DFT results

Task: estimate the r²SCAN+rVV10 result for Ge,Ti-codoped polar orthorhombic ZrO2 (Pca2₁) with 3.12% Ge and 3.12% Ti on the cation sites (zero external stress, one special quasi-random Zr30GeTiO64 cell, domain-wall-free switching with interchange of the spacer and polar layers) (remark: this method missed its lab check; real films switch at far lower fields).
Answer: intrinsic coercive field for forward switching, from the steepest slope of the energy path 6.8 MV/cm and intrinsic coercive field from max. dE/dP along the path, backward switching 7.5 MV/cm

Q: What does r²SCAN on HSE06 geometries give for B on Ga's site next to Mn on Ga's site in wurtzite GaN [P63mc] (charge -1, spin 5/2, about C1 symmetry, nucleus: Mn with 4 N at 2.07 to 2.12 Å, part of the defect and with the most spin) (remark: not checked against measurements)?
A: The nuclear quadrupole coupling constant of ⁵⁵Mn is 12.1 MHz.

Q: What does hybrid DFT (HSE06) give for Ga_Si near the SiO2/GaN polar-face interfaces (SiO2/GaN interface #2 (N-polar, (000-1)), 1.3 Å on the amorphous SiO2 side, bonded to 1N+3O) (remark: one site in one model; a metastable level; involves a charge at which the stack's own anions bond to each other; this method missed its lab check; includes rebonding)?
A: The mass-weighted distortion ΔQ (+1/0) is 12.9 amu^½ Å.

Q: What does HSE06 on r²SCAN geometries give for a Zn atom (bonded to 4 O; 3.74 Å from the defect) at an O vacancy with one H 2.5 Å away (charge -1; as H on metal; the missing O was bonded to 2 Ga and 1 Zn; the metals nearest to the vacant site are Ga at 1.4 Å, Zn at 1.6 Å, Ga at 2.9 Å, Ga at 3.4 Å and Zn at 3.4 Å) in amorphous In-Ga-Zn oxide (In:Ga:Zn = 2:3:1) (remark: such values missed their lab check; a learned potential made the glass; metals trap two of the electrons, and in HSE06 such forms are almost never as stable as charge +1)?
A: The ⁶⁷Zn quadrupolar coupling constant C_Q is 31.3 MHz.